1. hydroxylated MgO(111), 13.1 bridging OH/nm², reaction O-Mg(C5H5)* + O3 → O-Mg(C5H5O3)* (oxidant's insertion; following O-H* + MgCp2 → O-Mg(C5H5)* + CpH; the grafted Mg is bonded to one O and two OH of the surface), 0.91 nm² cell: r2SCAN+rVV10 (remark: not checked against measurements; an electron probably moves on adsorption; its electronic state is in doubt; the surface has already gained unpaired spins) ΔE_ads before reaction (negative if bound) -0.72 eV